Calculated properties

We ran r²SCAN+rVV10 on the reaction Mo(CO)6 → Mo(CO)5* + CO* at a full inhibitor layer of benzenethiol (bound by PhSH → C6H5* + S* + ½ H2; 2.0 per nm²) on W(110) (clean surface) (slab cell with a surface area of 1.48 nm²) and found that its Bader charge of the reacting W atom at the transition state is 0.21 e, its Bader charge of the reacting Mo atom at the transition state is 1.45 e and its Bader charge of the reacting C atom at the transition state is 0.67 e.
When cleavage through a sheet of interstitial H in the (111) plane of Al (Fm-3m) (29.04 H per nm² or 2 per primitive cell of the plane, neutral cell, cut between atomic planes 2.30 Å apart) is calculated with r²SCAN+rVV10 on r²SCAN geometries (remark: not checked against measurements; the guests by themselves already part the crystal), the change in the rigid work of separation per H atom (from the pure crystal's) is -0.05 eV, the peak traction (in rigid separation, estimated at r2SCAN's peak opening) is 11.8 GPa and the relative change in the peak traction (from the pure crystal's, estimated at r2SCAN's peak opening) is -15.6 %.
When the N₂ interstitial in amorphous InGaZnO₄ (charge 0, as an N2 molecule, with N bonded to no metal, and N bonded to Zn at 2.38 Å) is calculated with r²SCAN (remark: a learned potential made the glass), the N-N bond length is 1.096 Å, the highest harmonic wavenumber of the defect's atoms, with the host held is 2366 cm-1 and the mean Bader charge of that N is -0.04 e.
We ran PBE0-D3(BJ) on the gas-phase reaction SiH(NMe2)3 + NH3 → Si(NH2)(NMe2)3 + H2 (remark: not checked against measurements; the barrier from the reactants' complex may be much higher) and found that its activation enthalpy at 298 K (one step, from separated reactants) is 153.2 kJ/mol and its activation entropy at 298 K and 1 bar (one step, from separated reactants) is -163 J/(mol K).
We ran r²SCAN+rVV10 on Mg in place of Al paired with O in place of N at the 180° domain wall on (11-20) in wurtzite AlN (the armchair inversion boundary, charge 0, defect at (0.333, 0.667, 0) and (-0.333, 0.333, 0) of the non-polar parent's cell, one defect per 107 Å² of wall) and found that its shortest bond of O (in its preferred domain) is 1.88 Å and its Bader charge of O (in its preferred domain) is -1.78 e.
When CaTiO₃ (perovskite, 8 f.u.) with 1 Mg-for-Ti and 2 Ta-for-Ti substitutions (most favorable arrangement found, cell and ions relaxed, space group P1, referred to pseudo-cubic axes a ≤ b ≤ c) is calculated with r²SCAN+rVV10 (remark: not checked against measurements; the cell is polar, so this may be a frozen ferroelectric's response; includes local shifts around the defects), the ionic polarization from formal charges is 4.6 μC/cm².
We ran r²SCAN-D4//ωB97X-D3(BJ) on the gas-phase dissociative ionization e⁻ + Sc(MeCp) → Sc⁺ + MeCp + 2 e⁻ (remark: not checked against measurements; an electronic state is unsure) and found that its thermochemical threshold energy at 0 K is 9.96 eV.
When the V adatom on Al/V-terminated D022 Al3V(112) (ideal bulk termination) is calculated with RPBE (remark: the same calculation in r2SCAN missed its lab check on pure metals' adatoms; its lowest form is V on Al's site plus Al adatom; uses lower magnetic states in which it wasn't relaxed; this ideal face wouldn't be stable in equilibrium), the migration barrier (along [11-1]) is 1.30 eV, the activation energy of diffusion, formation plus migration (along [11-1], stoichiometric crystal at 300 °C) is 2.89 eV, the migration barrier counted from the lowest metastable state on its path (along [11-1]) is 0.98 eV, the saddle-point energy relative to the unreconstructed defect (along [11-1]) is 1.01 eV, the migration barrier (across [11-1]) is 1.97 eV and the activation energy of diffusion, formation plus migration (across [11-1], stoichiometric crystal at 300 °C) is 3.55 eV.
When monoclinic P21/c ZrO₂ with 3.12% cation-site Sr doping and 1.56% of O sites vacant for charge compensation (Zr₃₁SrO₆₃ SQS supercell, one configuration, matched to the polar phase's (111) plane at +1% biaxial strain, own lowest-energy orientation) is calculated with LDA (remark: not checked against measurements), the shortest edge of the pseudocubic cell is 4.914 Å, the middle edge of the pseudocubic cell is 5.060 Å and the longest edge of the pseudocubic cell is 5.283 Å.
We ran r²SCAN+rVV10 on the reaction Si-C + HF → Si-F + H-C of one molecule with one Si-C bond in hydrogenated amorphous silicon carbonitride (SiCN:H) with 39% H (modelled as Si36N22C28H54) (at one 1.92 Å bond picked for a low transition state, with the attacked Si bonded to 2 N and 2 C, and the leaving C to 1 H and 3 Si at angles of 93°, 102° and 146° to the bond, in the product) (remark: the glass is a bond-switching model) and found that its distance from the attacked Si to the leaving C is 3.06 Å, its distance from the attacked Si to the molecule's F is 1.62 Å, its distance from the molecule's F to the transferred H is 1.88 Å and its distance from the leaving C to the transferred H is 1.09 Å.
We ran RPBE//rev-vdW-DF2 on the reaction Mo((CH3)3CN)(N(CH3)2)2* → Mo((CH3)3CN)(N(CH3)2)* + N(CH3)2* on Mo(110) (remark: this method puts whole depositions too far uphill) and found that its reaction energy (each species adsorbed separately) is -0.21 eV.
We ran r²SCAN on an added hydrogen atom in amorphous TiN (in one cell, at the highest saddle of the easiest endless path, with nearby atoms N 1.40, Ti 1.78, Ti 2.26 Å away) (remark: a learned potential made the glass) and found that its Bader charge of H is -0.10 e, its rough partial volume of H is 1.1 Å³ and its largest displacement of a host atom (one of Ti) is 0.20 Å.